Compound & Case & Method & Remark & Closest Co(ads)–Si(surf) contact [Å] & Nearest-neighbor distance from adsorbate Co to surface Co [Å] & d_Co–Cl of the adsorbed species [Å] \\
\hline
adsorbed CoCl on CoSi(100) (mixed Co/Si termination, Cl precoverage 8.5 nm⁻²) & 1.17 nm² cell & rev-vdW-DF2 & the surface itself rearranges; the layer rearranges into a higher form than its reference, and a lower one may exist; an adsorbed state may be short-lived & 2.26 & 2.56 & 2.12 \\